DFT results

DFT-PBEsol run on Ag1 Ni5 Te8 (I-4m2, No. 119), point defect V_Ni^0 (4-fold site), supercell size: 28 atoms finished: DOS within ~0.4 eV of E_F = 0.608 states/eV per atom
DFT-PBEsol run on Ag2 Cu1 Y3 (P4/mmm, No. 123) (remark: doubtful) finished: DOS within ~0.4 eV of E_F = 0.785 states/eV per atom